- α-cristobalite SiO2(101) with 4.9 Si-CH3 per nm², etch step (*O)3Si(CH3) + HF(g) → (*O)2SiF(CH3) + *OH (HF breaking the Si-O back bond), 1.63 nm² cell: rev-vdW-DF2//r2SCAN+rVV10 (remark: not checked against measurements) E_ads = E(surface + reactant) − E(surface) − E(reactant) -0.41 eV, reaction energy ΔEr (product relative to isolated reactants) 0.62 eV, energy change on forming the product from the separated reactants at the most favourable site identified -0.35 eV